Relaxed structures from a DFT study of Ru on Si's site at the perfect screw dislocation in Si (Fd-3m)

They can include metastable forms and reference structures, such as a clean host or a free molecule. Learned potentials proposed many of the starting structures, and made any amorphous part.

The defect in the dipole's cell (RuSi575), relaxed in r2SCAN:
576
Lattice="20.3435 -18.8596 1.9249 19.8426 18.8596 -1.9245 0 0 15.3992" pbc="T T T"
Si 28.891 9.813 -0.954
Si 13.282 8.971 -0.688
Si 26.658 9.069 -0.728
Si 13.279 6.614 -0.625
Si 15.503 9.775 -0.551
Si 24.411 13.008 -0.572
Si 17.763 5.878 -0.459
Si 24.439 5.926 -0.529
Si 19.972 9.04 -0.49
Si 22.195 9.844 -0.533
Si 15.5 12.133 -0.517
Si 22.187 12.203 -0.481
Si 19.982 6.683 -0.448
Si 17.719 12.934 -0.442
Si 17.792 3.523 -0.319
Si 17.693 15.289 -0.308
Si 19.906 16.104 -0.289
Si 13.57 -0.452 0.049
Si 15.735 0.365 -0.028
Si 39.059 0.384 0.012
Si 19.849 18.456 -0.042
Si 5.596 0.441 0.081
Si 28.788 0.518 0.278
Si 24.625 -3.51 0.378
Si 13.504 -2.812 0.36
Si 5.487 2.786 0.358
Si 34.526 3.469 0.39
Si 26.84 -2.702 0.517
Si 32.309 2.643 0.513
Si 11.319 -3.702 0.644
Si 7.718 3.51 0.608
Si 11.306 -6.021 0.719
Si 7.711 5.886 0.703
Si 29.144 -6.674 0.829
Si 30.016 6.666 0.849
Si 30.022 9.026 0.923
Si 9.055 -6.687 1.045
Si 9.925 6.655 1.049
Si 9.925 9.021 0.97
Si 31.352 -5.898 1.189
Si 27.77 5.988 1.178
Si 12.159 9.768 1.195
Si 25.546 9.848 1.243
Si 31.281 -3.518 1.33
Si 12.204 2.679 1.35
Si 27.761 3.664 1.257
Si 14.409 5.848 1.347
Si 25.544 12.213 1.303
Si 6.761 -2.665 1.379
Si 16.631 6.647 1.44
Si 23.325 6.706 1.408
Si 16.624 9.004 1.391
Si 23.318 9.064 1.375
Si 18.845 9.807 1.434
Si 14.376 12.916 1.395
Si 4.542 -3.488 1.502
Si 25.569 2.791 1.53
Si 14.425 3.489 1.493
Si 21.105 5.903 1.484
Si 18.836 12.163 1.478
Si 21.054 12.968 1.467
Si 33.543 -2.804 1.559
Si 10.285 -0.549 1.603
Si 18.916 2.736 1.639
Si 21.128 3.547 1.617
Si 21.024 15.322 1.607
Si 33.465 -0.46 1.816
Si 25.505 0.433 1.845
Si 23.34 -0.383 1.917
Si 2.196 0.416 1.908
Si 12.404 0.355 1.883
Si 18.989 0.385 1.905
Si 35.693 0.356 1.913
Si 16.782 -0.431 1.955
Si 6.675 -0.339 2.028
Si 19.157 -16.123 2.182
Si 21.368 -15.307 2.202
Si 21.283 -3.54 2.208
Si 16.833 -2.784 2.186
Si 21.348 -12.951 2.332
Si 19.089 -6.7 2.337
Si 21.308 -5.894 2.346
Si 14.62 -3.589 2.29
Si 23.497 -2.726 2.252
Si 35.654 2.701 2.266
Si 4.362 3.575 2.284
Si 16.882 -12.221 2.373
Si 23.567 -12.149 2.407
Si 16.875 -9.862 2.423
Si 23.565 -9.79 2.439
Si 19.097 -9.057 2.38
Si 14.632 -5.945 2.42
Si 14.658 -13.027 2.464
Si 25.787 -6.631 2.507
Si 28.057 -3.525 2.517
Si 10.153 -2.774 2.511
Si 12.414 -9.093 2.623
Si 25.787 -8.988 2.575
Si 12.416 -6.743 2.63
Si 31.157 3.472 2.558
Si 28.034 -5.887 2.704
Si 8.813 2.869 2.654
Si 31.152 5.84 2.698
Si 28.841 0.493 2.812
Si 8.71 0.562 2.931
Si 28.893 9.827 2.902
Si 7.934 -5.868 3.036
Si 11.059 5.852 3.042
Si 32.503 -6.739 3.11
Si 28.922 2.822 3.089
Si 26.663 9.069 3.145
Si 7.945 -3.498 3.155
Ru 30.163 -2.706 3.18
Si 11.061 3.485 3.182
Si 13.283 6.638 3.231
Si 26.665 6.71 3.158
Si 13.276 9.001 3.167
Si 24.441 5.929 3.33
Si 15.502 9.784 3.3
Si 22.191 9.837 3.314
Si 15.493 12.14 3.332
Si 24.408 12.998 3.266
Si 17.757 5.87 3.388
Si 19.977 6.677 3.398
Si 19.97 9.034 3.356
Si 22.186 12.195 3.365
Si 17.713 12.942 3.41
Si 34.698 -3.588 3.457
Si 3.392 -2.719 3.484
Si 15.564 2.699 3.475
Si 17.781 3.513 3.526
Si 24.459 3.573 3.456
Si 17.686 15.298 3.544
Si 36.914 -2.785 3.555
Si 22.248 2.766 3.562
Si 19.899 16.107 3.566
Si 26.782 -0.349 3.707
Si 3.241 -0.378 3.822
Si 36.87 -0.431 3.787
Si 15.606 0.357 3.829
Si 22.295 0.415 3.83
Si 39.079 0.383 3.837
Si 19.83 18.458 3.832
Si 13.381 -0.459 3.93
Si 20.104 -0.403 3.858
Si 5.406 0.437 3.899
Si 32.518 0.368 3.865
Si 22.495 -16.093 4.101
Si 18.029 -15.347 4.14
Si 17.954 -3.569 4.125
Si 20.166 -2.755 4.103
Si 24.673 -3.492 4.225
Si 13.49 -2.804 4.208
Si 30.43 -0.571 4.194
Si 5.473 2.796 4.21
Si 18.007 -12.989 4.277
Si 24.689 -12.93 4.335
Si 20.228 -12.18 4.267
Si 20.222 -9.822 4.307
Si 22.445 -9.017 4.349
Si 15.756 -6.728 4.332
Si 22.44 -6.657 4.295
Si 17.974 -5.924 4.256
Si 26.919 -2.674 4.343
Si 34.524 3.488 4.255
Si 13.539 -12.246 4.436
Si 15.757 -9.085 4.364
Si 24.666 -5.852 4.391
Si 32.298 2.691 4.402
Si 26.912 -12.147 4.506
Si 13.539 -9.892 4.501
Si 26.914 -9.791 4.519
Si 11.258 -3.527 4.458
Si 7.658 3.686 4.494
Si 11.266 -5.902 4.555
Si 7.671 6.006 4.568
Si 29.157 -6.678 4.691
Si 30.021 6.648 4.689
Si 29.143 -9.038 4.766
Si 9.931 9.029 4.82
Si 30.02 9.012 4.765
Si 9.05 -6.669 4.903
Si 9.923 6.67 4.894
Si 31.393 -5.963 4.999
Si 31.34 -3.62 4.985
Si 27.808 5.872 5.032
Si 27.821 3.494 5.128
Si 12.154 9.796 5.059
Si 25.532 9.87 5.089
Si 6.771 -2.697 5.199
Si 12.214 2.649 5.227
Si 14.408 5.834 5.193
Si 16.625 9.002 5.238
Si 23.313 9.065 5.225
Si 25.53 12.224 5.155
Si 4.549 -3.504 5.339
Si 14.433 3.471 5.346
Si 21.097 5.906 5.332
Si 16.631 6.642 5.29
Si 23.316 6.708 5.257
Si 18.848 9.806 5.282
Si 18.84 12.164 5.323
Si 14.377 12.922 5.252
Si 21.061 12.971 5.314
Si 33.566 -2.807 5.374
Si 25.587 2.778 5.379
Si 8.69 0.532 5.452
Si 18.908 2.737 5.484
Si 21.12 3.551 5.462
Si 21.035 15.328 5.452
Si 6.572 -0.372 5.733
Si 33.666 -0.45 5.705
Si 18.97 0.385 5.729
Si 25.7 0.433 5.656
Si 16.78 -0.434 5.757
Si 23.472 -0.375 5.757
Si 2.195 0.414 5.807
Si 35.831 0.364 5.774
Si 12.301 0.324 5.876
Si 19.165 -16.126 6.026
Si 21.377 -15.315 6.048
Si 16.826 -2.785 6.025
Si 14.615 -3.595 6.134
Si 21.306 -3.53 6.054
Si 23.529 -2.718 6.099
Si 35.678 2.703 6.111
Si 4.358 3.574 6.14
Si 21.354 -12.958 6.18
Si 16.885 -12.212 6.226
Si 19.101 -9.05 6.232
Si 19.095 -6.693 6.19
Si 21.316 -5.886 6.198
Si 14.663 -13.014 6.326
Si 23.573 -12.154 6.257
Si 16.879 -9.854 6.275
Si 23.567 -9.797 6.288
Si 14.631 -5.95 6.26
Si 12.407 -9.092 6.445
Si 25.794 -9.013 6.42
Si 12.408 -6.734 6.431
Si 25.791 -6.651 6.355
Si 28.022 -3.494 6.406
Si 8.822 2.755 6.36
Si 31.124 3.483 6.446
Si 28.014 -5.862 6.54
Si 10.162 -2.883 6.504
Si 31.137 5.851 6.558
Si 30.37 -0.564 6.709
Si 28.891 9.813 6.744
Si 10.267 -0.578 6.78
Si 7.917 -5.863 6.894
Si 30.271 -2.878 6.923
Si 11.042 5.848 6.884
Si 32.494 -6.701 6.989
Si 7.914 -3.498 7.034
Si 11.03 3.479 7.004
Si 26.656 6.719 6.957
Si 13.28 8.977 7.003
Si 26.657 9.069 6.966
Si 28.916 2.756 7.085
Si 13.277 6.618 7.07
Si 15.501 9.777 7.147
Si 24.41 13.008 7.127
Si 17.763 5.878 7.24
Si 24.44 5.923 7.168
Si 19.972 9.04 7.209
Si 22.194 9.844 7.166
Si 15.499 12.135 7.179
Si 22.186 12.203 7.218
Si 34.692 -3.585 7.3
Si 3.411 -2.721 7.326
Si 15.581 2.707 7.333
Si 24.454 3.567 7.296
Si 19.982 6.684 7.251
Si 17.718 12.935 7.257
Si 36.908 -2.782 7.413
Si 22.241 2.765 7.401
Si 17.792 3.523 7.379
Si 17.693 15.289 7.388
Si 19.906 16.104 7.41
Si 32.405 0.33 7.586
Si 22.292 0.411 7.631
Si 13.57 -0.452 7.748
Si 3.371 -0.377 7.68
Si 20.084 -0.403 7.682
Si 26.673 -0.372 7.71
Si 36.874 -0.433 7.686
Si 15.734 0.365 7.67
Si 39.063 0.386 7.711
Si 19.851 18.456 7.658
Si 5.595 0.441 7.78
Si 20.163 -2.754 7.942
Si 22.489 -16.092 7.962
Si 18.044 -15.338 7.985
Si 17.949 -3.564 7.968
Si 28.787 0.539 8.014
Si 18.015 -12.984 8.124
Si 20.233 -12.178 8.112
Si 22.44 -6.662 8.146
Si 17.967 -5.92 8.104
Si 24.649 -3.503 8.092
Si 13.503 -2.812 8.058
Si 5.486 2.785 8.057
Si 34.529 3.475 8.093
Si 24.69 -12.93 8.194
Si 20.225 -9.823 8.155
Si 15.753 -9.081 8.215
Si 22.445 -9.019 8.197
Si 15.747 -6.724 8.182
Si 24.662 -5.861 8.238
Si 26.869 -2.696 8.235
Si 32.312 2.653 8.222
Si 13.526 -12.23 8.29
Si 13.525 -9.866 8.349
Si 11.318 -3.703 8.342
Si 7.718 3.509 8.307
Si 26.905 -12.129 8.404
Si 26.909 -9.778 8.395
Si 11.306 -6.022 8.417
Si 7.711 5.884 8.402
Si 29.144 -6.667 8.534
Si 30.015 6.671 8.549
Si 29.144 -9.032 8.615
Si 30.022 9.029 8.622
Si 9.054 -6.688 8.743
Si 9.925 6.654 8.748
Si 9.925 9.018 8.668
Si 31.359 -5.9 8.883
Si 27.763 6.005 8.873
Si 12.16 9.762 8.891
Si 25.547 9.846 8.94
Si 31.352 -3.53 8.976
Si 12.204 2.679 9.049
Si 27.752 3.687 8.95
Si 14.408 5.85 9.043
Si 25.544 12.211 9.001
Si 6.76 -2.665 9.079
Si 16.631 6.648 9.139
Si 23.325 6.705 9.104
Si 16.623 9.005 9.09
Si 23.318 9.063 9.073
Si 18.845 9.808 9.133
Si 14.378 12.913 9.096
Si 4.541 -3.488 9.202
Si 33.58 -2.803 9.237
Si 25.567 2.794 9.23
Si 14.424 3.491 9.191
Si 21.105 5.903 9.182
Si 18.834 12.163 9.178
Si 21.053 12.967 9.167
Si 10.286 -0.55 9.302
Si 18.916 2.736 9.337
Si 21.129 3.547 9.314
Si 21.02 15.321 9.309
Si 33.483 -0.457 9.522
Si 25.5 0.435 9.539
Si 23.335 -0.381 9.616
Si 2.198 0.415 9.608
Si 12.405 0.355 9.582
Si 18.989 0.385 9.601
Si 35.705 0.359 9.616
Si 16.782 -0.43 9.653
Si 6.675 -0.34 9.728
Si 19.159 -16.122 9.881
Si 21.369 -15.306 9.902
Si 21.278 -3.54 9.905
Si 16.834 -2.783 9.881
Si 23.487 -2.723 9.948
Si 21.349 -12.951 10.032
Si 19.089 -6.7 10.036
Si 21.307 -5.894 10.045
Si 14.621 -3.589 9.987
Si 35.658 2.704 9.967
Si 4.361 3.574 9.984
Si 16.883 -12.219 10.073
Si 23.567 -12.148 10.107
Si 16.876 -9.861 10.123
Si 23.567 -9.79 10.138
Si 19.098 -9.056 10.08
Si 14.632 -5.944 10.118
Si 14.661 -13.023 10.165
Si 25.791 -6.627 10.21
Si 10.154 -2.774 10.21
Si 12.414 -9.09 10.322
Si 25.786 -8.982 10.275
Si 12.417 -6.742 10.329
Si 28.04 -3.493 10.278
Si 31.155 3.484 10.263
Si 28.027 -5.861 10.398
Si 8.813 2.868 10.354
Si 31.152 5.848 10.398
Si 28.797 0.568 10.522
Si 8.71 0.562 10.63
Si 28.893 9.828 10.602
Si 7.934 -5.868 10.735
Si 11.059 5.85 10.741
Si 32.507 -6.748 10.807
Si 28.906 2.873 10.792
Si 26.662 9.073 10.846
Si 7.945 -3.499 10.854
Si 30.246 -2.769 10.921
Si 11.061 3.483 10.882
Si 13.283 6.636 10.931
Si 26.662 6.716 10.859
Si 13.277 8.999 10.866
Si 24.439 5.932 11.029
Si 15.502 9.782 11.001
Si 22.192 9.837 11.013
Si 15.492 12.139 11.034
Si 24.408 12.996 10.966
Si 17.757 5.87 11.087
Si 19.977 6.677 11.097
Si 19.97 9.034 11.056
Si 22.186 12.194 11.064
Si 17.712 12.941 11.112
Si 34.708 -3.592 11.153
Si 3.389 -2.72 11.185
Si 15.564 2.701 11.173
Si 17.781 3.514 11.224
Si 24.456 3.578 11.154
Si 36.92 -2.786 11.256
Si 22.245 2.769 11.261
Si 17.68 15.297 11.251
Si 19.895 16.107 11.27
Si 26.763 -0.339 11.415
Si 3.241 -0.379 11.523
Si 36.877 -0.432 11.489
Si 15.607 0.358 11.528
Si 22.289 0.419 11.528
Si 39.083 0.384 11.538
Si 19.831 18.457 11.533
Si 13.381 -0.459 11.63
Si 20.1 -0.401 11.557
Si 5.406 0.435 11.599
Si 32.499 0.357 11.563
Si 22.495 -16.094 11.801
Si 18.032 -15.345 11.84
Si 17.949 -3.569 11.823
Si 20.158 -2.753 11.798
Si 30.38 -0.547 11.837
Si 24.633 -3.488 11.934
Si 13.492 -2.803 11.906
Si 5.473 2.794 11.909
Si 18.008 -12.988 11.977
Si 24.688 -12.932 12.034
Si 20.228 -12.18 11.966
Si 20.221 -9.823 12.007
Si 22.443 -9.018 12.048
Si 15.755 -6.726 12.031
Si 22.438 -6.659 11.995
Si 17.973 -5.924 11.954
Si 34.52 3.487 11.953
Si 13.54 -12.241 12.136
Si 15.758 -9.083 12.064
Si 24.659 -5.85 12.09
Si 26.85 -2.665 12.053
Si 32.298 2.68 12.095
Si 26.91 -12.15 12.204
Si 13.539 -9.888 12.201
Si 26.911 -9.796 12.216
Si 11.259 -3.526 12.157
Si 7.658 3.685 12.193
Si 11.266 -5.901 12.254
Si 7.67 6.004 12.267
Si 29.145 -6.685 12.388
Si 30.019 6.652 12.39
Si 29.139 -9.043 12.463
Si 9.93 9.025 12.518
Si 30.02 9.015 12.466
Si 9.05 -6.668 12.602
Si 9.922 6.667 12.593
Si 31.396 -6.02 12.716
Si 27.804 5.886 12.738
Si 31.407 -3.702 12.787
Si 27.811 3.512 12.836
Si 12.156 9.779 12.769
Si 25.532 9.869 12.792
Si 6.771 -2.697 12.899
Si 12.214 2.649 12.927
Si 14.409 5.835 12.894
Si 16.625 9.001 12.939
Si 23.312 9.066 12.926
Si 25.531 12.224 12.857
Si 4.549 -3.506 13.039
Si 14.434 3.471 13.046
Si 21.097 5.907 13.032
Si 16.632 6.642 12.99
Si 23.315 6.709 12.958
Si 18.848 9.805 12.981
Si 18.841 12.163 13.023
Si 14.374 12.915 12.957
Si 21.061 12.971 13.014
Si 33.589 -2.812 13.084
Si 25.579 2.788 13.08
Si 8.691 0.532 13.152
Si 18.907 2.738 13.184
Si 21.119 3.552 13.163
Si 21.036 15.328 13.153
Si 33.661 -0.454 13.396
Si 6.572 -0.373 13.433
Si 18.968 0.386 13.43
Si 25.684 0.444 13.359
Si 16.779 -0.433 13.457
Si 23.459 -0.372 13.457
Si 2.195 0.413 13.507
Si 35.827 0.36 13.471
Si 12.302 0.324 13.576
Si 19.166 -16.126 13.726
Si 21.377 -15.315 13.748
Si 16.825 -2.784 13.725
Si 14.615 -3.594 13.834
Si 21.282 -3.531 13.756
Si 23.494 -2.715 13.799
Si 35.676 2.7 13.808
Si 4.357 3.573 13.84
Si 21.354 -12.959 13.88
Si 16.883 -12.213 13.926
Si 19.099 -9.051 13.932
Si 19.092 -6.694 13.89
Si 21.312 -5.887 13.897
Si 14.662 -13.016 14.025
Si 23.573 -12.155 13.956
Si 16.878 -9.855 13.975
Si 23.566 -9.799 13.987
Si 14.631 -5.949 13.96
Si 12.407 -9.09 14.145
Si 25.792 -9.016 14.118
Si 12.408 -6.732 14.131
Si 25.786 -6.654 14.051
Si 28.006 -3.497 14.091
Si 8.822 2.755 14.061
Si 31.124 3.479 14.139
Si 28.008 -5.864 14.239
Si 10.164 -2.883 14.204
Si 30.361 -0.586 14.349
Si 31.135 5.848 14.256
Si 10.267 -0.577 14.48
Si 7.917 -5.863 14.595
Si 30.249 -2.89 14.633
Si 11.043 5.848 14.584
Si 32.496 -6.725 14.705
Si 7.915 -3.498 14.733
Si 11.03 3.479 14.704
Si 26.657 6.719 14.667
Si 28.917 2.748 14.778
Si 34.679 -3.592 15.021
Si 3.411 -2.721 15.026
Si 15.581 2.707 15.033
Si 24.452 3.571 15
Si 36.898 -2.784 15.124
Si 22.239 2.767 15.103
Si 32.391 0.318 15.266
Si 22.289 0.414 15.335
Si 3.371 -0.377 15.38
Si 20.082 -0.402 15.384
Si 26.662 -0.373 15.403
Si 36.869 -0.434 15.387
Si 20.156 -2.753 15.648
Si 22.488 -16.092 15.662
Si 18.042 -15.34 15.684
Si 17.944 -3.564 15.672
Si 18.014 -12.986 15.824
Si 20.232 -12.18 15.812
Si 22.436 -6.665 15.845
Si 17.966 -5.921 15.805
Si 24.689 -12.931 15.893
Si 20.223 -9.825 15.855
Si 15.752 -9.082 15.915
Si 22.444 -9.021 15.896
Si 15.746 -6.725 15.882
Si 24.658 -5.866 15.934
Si 13.525 -12.232 15.989
Si 13.524 -9.867 16.049
Si 26.904 -12.131 16.103
Si 26.908 -9.78 16.093
Si 29.143 -9.038 16.313
